With DFT-r2SCAN, we obtain for an In atom (bonded to 4 O at 2.02 to 2.10 Å) in amorphous ternary oxide containing indium and gallium in a mole ratio of 3 to 1 (no defects, quench #7) (remark: such values missed their lab check, which had only other elements; a learned potential made the glass) a quadrupole coupling C_Q of ¹¹⁵In of 164 MHz and a field-gradient asymmetry η of 0.47. Calculations on an O vacancy with added N (charge +1; 2.2 Å into the amorphous InGaZnO4 from the interface; nearest its centre are N at 0.0 Å, O at 1.4 Å and Ga at 1.9 Å) in a stack of amorphous SiO2 on amorphous InGaZnO4 (model 2) with PBEsol on HSE06 geometries (remark: atoms' shifts narrowly missed their lab check; one small model of the interface; includes a wider rearrangement of the stack; atoms move off their sites) yield an initial-state O 1s binding-energy shift caused by the defect (one atom 1.4 Å from the defect's centre) of 0.68 eV, an initial-state Ga 2p binding-energy shift caused by the defect (one atom 1.9 Å from the defect's centre) of 0.62 eV, an initial-state Zn 2p binding-energy shift caused by the defect (one atom 2.0 Å from the defect's centre) of 0.32 eV, an initial-state In 3d binding-energy shift caused by the defect (one atom 2.2 Å from the defect's centre) of 0.01 eV, an initial-state O 1s binding-energy shift caused by the defect (one atom 2.8 Å from the defect's centre) of 1.03 eV and an initial-state O 1s binding-energy shift caused by the defect (one atom 2.9 Å from the defect's centre) of 0.04 eV. With r2SCAN+rVV10 with HSE06 band edges, we obtain for interstitial Pt in Bi3SbTe6 [R-3m] (an ordered alloy, in the growth that favours it most, with chemical potentials relative to the elements of -1.14 eV for Pt) (remark: a lower state may be missing; not checked against measurements) a formation energy with Fermi level at valence band top (charge 0) of 1.92 eV and a formation energy with Fermi level in mid gap of 1.92 eV. With DD-r2SCAN, we obtain for Te on a lattice site in diamond-cubic germanium [No. 227] (ground-state structure at each charge state q) a relaxation volume (charge +2, Fermi level at the valence band top) of 18.7 Å³, a relaxation volume (charge +2, Fermi level at the conduction band bottom) of 34.2 Å³, a slope of the formation energy with tensile biaxial strain in the (001) plane (charge +2, Fermi level at the valence band top) of -112 meV/% and a slope of the formation energy with tensile strain under uniaxial stress along [110] (charge +2, Fermi level at the valence band top) of -55 meV/%. Calculations on one impact of a neutral 75 eV Ar atom on surface-fluorinated monoclinic HfO2(-111) (F areal density 18.3 nm⁻²) (incidence 0° from the normal, target 0.1 Å from the outermost atom, F, straight path 0.08 Å from F elevated 1.8 Å above the top and 0.69 Å from Hf at the top, T_slab = 0 K) with PBEsol molecular dynamics (remark: not checked against measurements; one trajectory, not a mean) yield a number of the slab's bonds left broken (between the atoms that remain, after relaxing) of 18 and a number of new bonds in the slab (between the atoms that remain, after relaxing) of 11. Calculations on Pd replacing C in hafnium monocarbide (HfC) [No. 225] with PBEsol on r2SCAN geometries (remark: not checked against measurements) yield a solution energy (against bulk Pd and diamond) of 4.05 eV. Calculations on Ru(acac)2 + O → Ru(acac) + CH3C(O)2CHC(CH3)O, all adsorbed on Ru(10-11) (acac: acetylacetonate) with harmonic transition-state theory on rev-vdW-DF2 (remark: this method missed its lab check on barriers; close to its periodic image, so may depend on the cell's size; the path may rise further; a much lower path may exist; only an estimate, as no saddle converged) yield a log10 of the backward rate constant in s⁻¹ (300 °C, per site at unit coverages) of -4.7. With rev-vdW-DF2, we obtain for the reaction CH2CC* → CHCC* + H* on Si/Ti-terminated Ti5Si3(0001) (remark: not checked against measurements; the program warned about an electronic state) a reaction energy (each species adsorbed separately) of -1.16 eV. Calculations on a P antisite on the In site paired with a P antisite on the In site in zinc-blende indium(III) phosphide (charge +2, Cs symmetry, local vibrational mode: the 10th highest of 12 found about its light atoms, in a phonon gap) with DFT-r2SCAN (remark: the defect has a further local mode, which wasn't calculated; further local modes may be missing; may depend on the cell's size and k-points) yield a share of the mode's kinetic energy (on the defect's P with the shorter distance to its nearest P) of 0.17, a share of the mode's kinetic energy (on a P 2.28 Å from the defect's P, the higher in share of 2 such) of 0.12, a share of the mode's kinetic energy (on a P 2.25 Å from the defect's P, the higher in share of 2 such) of 0.07, a share of the mode's kinetic energy (on the defect's P with the longer distance to its nearest P) of 0.06, a share of the mode's kinetic energy (on a P 2.23 Å from the defect's P) of 0.06 and a share of the mode's kinetic energy (on a P 2.25 Å from the defect's P, the lower in share of 2 such) of 0.04. Calculations on the Cl–Cl solute pair (both atoms on Mo lattice sites) in molybdenum (Mo) [No. 229] (supercell, N_sites = 108) with PBEsol on rescaled r2SCAN geometries (remark: the same calculation in r2SCAN missed its lab check on indium's pairs in Cu and Ag; the two sharing one site, which wasn't tried, may be lower) yield a binding energy (of the most stable configuration found, positive if they attract) of 0.778 eV. Calculations on a Zn atom (bonded to 4 O at 1.91 to 2.04 Å) in amorphous In-Ga-Zn-O (In:Ga:Zn = 2:3:1) (no defects, quench #4) with HSE06 on r2SCAN geometries (remark: such values missed their lab check; a learned potential made the glass) yield a quadrupole coupling C_Q of ⁶⁷Zn of 20.6 MHz. Calculations on chlorine transfer to the surface (SiH2Cl2* → SiH2Cl* + Cl*) on Si-terminated NbSi2(10-12) with an initial Si adatom density of 13.7 nm⁻² (A = 1.53 nm²) with harmonic transition-state theory on RPBE//rev-vdW-DF2 (remark: the layer has a lower arrangement that the search missed; the reactant is unbound in this method, so this means little) yield a log10 of the forward rate constant in s⁻¹ (200 °C) of 3.1, a log10 of the forward rate constant in s⁻¹ (300 °C) of 4.6 and a log10 of the forward rate constant in s⁻¹ (400 °C) of 5.7. Calculations on a 3-atom Mn cluster adsorbed on H-passivated Si(100)-2×1, one H bonded to every dimer atom (lowest-energy motif found, surface reactions not excluded) with r2SCAN+rVV10 (remark: this method missed its lab check; it reacts with the surface, and a lower structure may well be missing) yield a binding energy per atom against free atoms (positive if bound) of 2.23 eV. Calculations on the second intermediate in the aqueous cleavage of the Si-N bond of Si(OH)3-NHSiH3 (a cluster model of silicon nitride) by F⁻ (4 further explicit waters, etchant at 1 mol/L, associative path; at this point: adduct) with B3LYP-D4/C-PCM yield a Si-N distance (bond to the leaving group) of 1.995 Å, a Si-F distance (new bond) of 1.713 Å and an angle between the new bond and the bond to the leaving group of 174 degrees. Calculations on the reaction Sn* + 4 F* + 3 H2(g) → Sn vacancy + SnH3F(g) + 3 HF(g) at a top Sn atom (originally bonded to 6 F) on SnF4(001) (1.65 nm² cell) with RPBE//r2SCAN+rVV10 (remark: r2SCAN+rVV10 missed its lab check on which materials etch) yield an overall reaction energy per atom removed of 2.28 eV. With ωB97X-D3(BJ), we obtain for In(CH3)3 + HN(CH3)2 → In(N(CH3)2)(CH3)2 + CH4 (protonolysis, gas phase) a In-C distance (reacting bond in the first reactant) of 2.15 Å, a In-C Mayer bond order (reacting bond in the first reactant) of 1.03, a Hirshfeld charge on the In in the first reactant of 0.60 e, a H-N distance (reacting bond in the second reactant) of 1.01 Å and a H-N Mayer bond order (reacting bond in the second reactant) of 0.98. With HSE06-D3//r2SCAN+rVV10, we obtain for ZrCl4 adsorbed on AlN(0001), with OH on three in four of the top Al atoms and H2O on the rest (coverage 1.00 per nm², intact) (remark: not checked against measurements; partly dissociated, with a bond stretched by over 18%; the slab has an unscreened polarization field; the surface is metastable, as it has a lower form; a bond of the surface opens) an adsorption energy (negative if bound) of -2.37 eV. With DFT-r2SCAN, we obtain for an In atom (bonded to 6 O at 2.11 to 2.39 Å) in amorphous In-Ga oxide (In:Ga = 2:1) (defect-free, quenched sample 5) (remark: such values missed their lab check, which had only other elements; a learned potential made the glass) a quadrupole coupling C_Q of ¹¹⁵In of -160 MHz and a field-gradient asymmetry η of 0.84. Calculations on the reaction Rh(acac)(cod)* → Rh(acac)* + cod* on Rh(211) (acac: acetylacetonate, cod: 1,5-cyclooctadiene) with rev-vdW-DF2 (remark: the barrier may be too low, as DFT didn't follow the whole path; the barrier may be far too high, as the path may not begin at the reactant's lowest pose; DFT didn't follow the whole path) yield a Rh-C distance in the transition state (breaking bond) of 2.27 Å, a magnitude of the transition state's imaginary frequency (rigid slab) of 71 cm-1, a net Bader charge on the adsorbate in the transition state of -0.41 e and a zero-point correction to the forward barrier of -0.01 eV. With r2SCAN on r2SCAN+rVV10 geometries, we obtain for the reaction Si-H + HCl → Si-Cl + H2 of one molecule with one Si-H bond in hydrogenated silicon-rich silicon nitride (SRN, a-SiN:H, H atomic fraction 13%) represented by Si52N56H16 (attacked Si[1H, 1N, 2Si] on a typical 1.49 Å bond, leaving H[1Si]) (remark: the same calculation in r2SCAN+rVV10 missed its lab check on reaction energies; the glass is a bond-switching model) a reaction energy (from the free gas and the empty glass, with the by-product removed to the gas, negative if favourable) of -0.04 eV. With DFT-HSE06, we obtain for a vacancy on the O sublattice in alpha-quartz germania [No. 152] (net magnetization 1 μB (q = +1), 0 μB (q = 0), metastable geometry for q = +1) (remark: one charge is never the lowest (negative U); such energies were too low in their lab check) a vertical emission energy if radiative (electron capture at charge +1) of 2.53 eV, a vertical photoionization energy (electron release from charge 0) of 5.53 eV, a vertical emission energy if radiative (hole capture at charge 0) of 0.05 eV and a vertical photoionization energy (hole release from charge +1) of 3.05 eV. With r2SCAN with HSE06 band edges, we obtain for interstitial Ni in zinc-blende ZnS [F-43m] (with the pure elements as reservoirs) (remark: a lower state may be missing; not checked against measurements) a formation energy with Fermi level in mid gap of 2.15 eV and a most stable charge with Fermi level in mid gap of 0.00 e. Calculations on the gas-phase formation of MoClF3 and HCl from MoCl2F2 and HF by protonolysis with ωB97X-D3(BJ) yield an activation entropy at 298 K and 1 bar (from separated reactants, triplet path) of -144.6 J/(mol K) and a zero-point contribution to the activation enthalpy (from separated reactants, triplet path) of 5.4 kJ/mol. Calculations on a Ga atom (bonded to 4 O; to 5 O without the defect; 3.40 Å from the defect) at interstitial H (charge +1; as a hydroxyl; nearest metals Zn at 2.6 Å, Zn at 2.6 Å, Zn at 2.7 Å, Zn at 3.1 Å and Ga at 3.4 Å) in amorphous ternary oxide containing gallium and zinc in a mole ratio of 1 to 5 with HSE06 on r2SCAN geometries (remark: such values missed their lab check; a learned potential made the glass; includes a lasting rearrangement of the glass) yield a quadrupole coupling C_Q of ⁷¹Ga of 14.8 MHz.